First-principles data

1. H6CdI2C2N2O2 (P-1): PBEsol+D3(BJ) computed largest spacing between adjacent energy levels near the Fermi level 2.985 eV, computed E_LUMO − E_HOMO 2.985 eV
2. In2Ga2Al3N7 (R3m), B substituting for Ga (site 1 of 2), 1 in 6: HSE06 hybrid DFT computed largest spacing between adjacent energy levels near the Fermi level 1.911 eV, computed E_LUMO − E_HOMO 1.911 eV
3. MgAl2O4 (Cmcm), Hg substituting for Al, 1 in 12: r2SCAN meta-GGA computed largest spacing between adjacent energy levels near the Fermi level 3.861 eV, computed E_LUMO − E_HOMO 0.360 eV
4. ordered AlP₀.₇₅As₀.₂₅ (P3m1), antimony dopant on an arsenic site (Sb_As), 1 in 4: B3LYP computed largest spacing between adjacent energy levels near the Fermi level 2.493 eV, computed E_LUMO − E_HOMO 2.493 eV
5. HgCu₂Br₃I (P1), chlorine dopant on an iodine site (Cl_I), 1 in 5: GW (G0W0 from r²SCAN) computed largest spacing between adjacent energy levels near the Fermi level 0.924 eV, computed E_LUMO − E_HOMO 0.924 eV
6. ordered InP₀.₅Sb₀.₅ (P3m1): PBE0 computed largest spacing between adjacent energy levels near the Fermi level 0.352 eV, computed E_LUMO − E_HOMO 0.352 eV
7. chalcopyrite silver aluminium sulfide, iron dopant on an aluminum site (Fe_Al), 10% Fe: HSE06 hybrid DFT computed largest spacing between adjacent energy levels near the Fermi level 2.155 eV, computed E_LUMO − E_HOMO 2.155 eV, total magnetic moment per cell 5 Bohr magnetons, largest single-site spin moment (m_max) 3.900 Bohr magnetons; vs measured: undoped AgAlS2 (chalcopyrite, I-42d): band gap 3.13 eV
8. SnFBr (P21/m), Cl substituting for F, 1 in 12: PBEsol0 computed largest spacing between adjacent energy levels near the Fermi level 4.063 eV, computed E_LUMO − E_HOMO 4.063 eV
9. ZnSnSe₂ (Pmmn), neutral tin-on-zinc antisite defect (Sn_Zn), 32-atom cell: HISS computed largest spacing between adjacent energy levels near the Fermi level 0.829 eV, computed E_LUMO − E_HOMO 0.829 eV
10. ordered Cd₀.₁₂₅Zn₀.₈₇₅O (Pmm2), neutral missing oxygen atom (V_O) (site 2 of 5), 32-atom cell: DFT-LDA computed largest spacing between adjacent energy levels near the Fermi level 0.561 eV, computed E_LUMO − E_HOMO 0.561 eV
11. Zn₄Mg₃O₇ (C2), neutral oxygen self-interstitial (Oᵢ), 28-atom cell: DSH computed largest spacing between adjacent energy levels near the Fermi level 5.255 eV, computed E_LUMO − E_HOMO 5.255 eV
12. Ge6SSeTe4 (P3m1): HSE06 hybrid DFT computed largest spacing between adjacent energy levels near the Fermi level 0.626 eV, computed E_LUMO − E_HOMO 0.626 eV
13. ordered Cd₀.₂Hg₀.₆Zn₀.₂Se (Imm2), arsenic dopant on a selenium site (As_Se) (site 4 of 5), 1 in 15: HSE06 hybrid DFT computed largest spacing between adjacent energy levels near the Fermi level 0.376 eV, computed E_LUMO − E_HOMO 0.000 eV
14. ordered Sn₀.₄Ge₀.₆S₀.₄Se₀.₆ (Cm): HSE06 hybrid DFT computed largest spacing between adjacent energy levels near the Fermi level 0.246 eV, computed E_LUMO − E_HOMO 0.246 eV
15. ordered Mg₀.₅Cd₀.₅Se (Pmc2₁), zinc dopant on a cadmium site (Zn_Cd), 1 in 8: HSE06 hybrid DFT computed largest spacing between adjacent energy levels near the Fermi level 2.586 eV, computed E_LUMO − E_HOMO 2.586 eV
16. In3AlP2Sb2 (Fmm2), neutral Sb vacancy, 32-atom cell: HSE06 hybrid DFT computed largest spacing between adjacent energy levels near the Fermi level 0.278 eV, computed E_LUMO − E_HOMO 0.278 eV, total magnetic moment per cell 1 Bohr magnetons, largest single-site spin moment (m_max) 0.173 Bohr magnetons
17. Na₂H₄AlO₄Cl (P4/nmm), neutral missing aluminum atom (V_Al), 48-atom cell: HSE06 hybrid DFT (remark: doubtful) computed largest spacing between adjacent energy levels near the Fermi level 2.858 eV
18. HfZrTi2S8, Sc substituting for Ti in a sheet, 1 in 6: r2SCAN meta-GGA computed largest spacing between adjacent energy levels near the Fermi level 0.839 eV, computed E_LUMO − E_HOMO 0.000 eV
19. Mg4Sn3Ge3O16 (P3m1), neutral O vacancy (next to 2 Ge and 1 Mg), 26-atom cell: B3LYP computed largest spacing between adjacent energy levels near the Fermi level 3.116 eV, computed E_LUMO − E_HOMO 3.116 eV
20. ordered Hf₀.₂₅Zr₀.₅Ti₀.₂₅S₂ (P1): DD-r²SCANH computed largest spacing between adjacent energy levels near the Fermi level 1.328 eV, computed E_LUMO − E_HOMO 1.328 eV
21. SnHgK₂Se₄ (I4̄2m), indium dopant on a mercury site (In_Hg), 1 in 4: HSE06 hybrid DFT computed largest spacing between adjacent energy levels near the Fermi level 2.108 eV; vs measured: undoped SnHgK2Se4 (tetragonal): band gap 2.01 eV
22. ScBiSe3 (R3m), Ti substituting for Sc, 25% Ti: PBEsol+SOC computed largest spacing between adjacent energy levels near the Fermi level 0.488 eV, computed E_LUMO − E_HOMO 0.000 eV
23. cubic hafnium pyrovanadate (Pa3̄), germanium dopant on an oxygen site (Ge_O) (next to 2 V), 1 in 28: HSE06 hybrid DFT computed largest spacing between adjacent energy levels near the Fermi level 2.102 eV, computed E_LUMO − E_HOMO 1.317 eV, total magnetic moment per cell 2 Bohr magnetons
24. ordered Mg₀.₃₇₅Cd₀.₆₂₅Te (Pm), bismuth dopant on a tellurium site (Bi_Te) (site 4 of 8), 1 in 16: HSE06 hybrid DFT computed largest spacing between adjacent energy levels near the Fermi level 0.951 eV, computed E_LUMO − E_HOMO 0.000 eV, total magnetic moment per cell 1 Bohr magnetons, largest single-site spin moment (m_max) 0.320 Bohr magnetons
25. ordered Sn₀.₅Ge₀.₅S₀.₇₅Se₁.₂₅, gallium dopant on a germanium site (Ga_Ge) (next to 2 S and 4 Se) in a sheet, 1 in 4: HSE06 hybrid DFT computed largest spacing between adjacent energy levels near the Fermi level 0.973 eV, computed E_LUMO − E_HOMO 0.000 eV
26. ordered Hf₀.₂₅Zr₀.₇₅O₂ (I4̄2m), neutral missing hafnium atom (V_Hf), 48-atom cell: HSE06 hybrid DFT computed largest spacing between adjacent energy levels near the Fermi level 2.900 eV, computed E_LUMO − E_HOMO 2.253 eV, total magnetic moment per cell 4 Bohr magnetons, largest single-site spin moment (m_max) 0.709 Bohr magnetons
27. SrBa₂Sb₂ (P3̄m1), tin dopant on an antimony site (Sn_Sb), 1 in 12: HSE06 hybrid DFT computed largest spacing between adjacent energy levels near the Fermi level 0.467 eV, computed E_LUMO − E_HOMO 0.000 eV
28. CdAuKSe₂ (P1̄), neutral missing selenium atom (V_Se), 30-atom cell: r²SCAN0 computed largest spacing between adjacent energy levels near the Fermi level 3.406 eV, computed E_LUMO − E_HOMO 3.406 eV
29. BiAgBaTe₃ (P2₁/m), selenium dopant on a tellurium site (Se_Te) (6-fold site), 8.33% Se: GW (G0W0 from PBEsol) computed largest spacing between adjacent energy levels near the Fermi level 1.327 eV, computed E_LUMO − E_HOMO 1.327 eV
30. Zn₂MgS₂Se (P3m1): WC computed largest spacing between adjacent energy levels near the Fermi level 1.901 eV, computed E_LUMO − E_HOMO 1.901 eV
31. CaF2 (Fm-3m): r²SCANh computed largest spacing between adjacent energy levels near the Fermi level 9.051 eV, computed E_LUMO − E_HOMO 9.051 eV; vs measured: band gap 12.2 eV (fluorite, low temperature)
32. ordered CuGa₀.₇₅Al₀.₂₅O₂ (P2/m), neutral aluminum-on-gallium antisite defect (Al_Ga) (site 2 of 3), 32-atom cell: DD-r²SCANH computed largest spacing between adjacent energy levels near the Fermi level 3.264 eV, computed E_LUMO − E_HOMO 3.264 eV